Calculated properties

cubic Ru2TiGe in Fm-3m, no. 225, temperature: 900 by scattering in proportion to the density of states in r²SCAN with spin-orbit coupling → thermopower of the undoped material at 900 K with DOS-proportional scattering 117 uV/K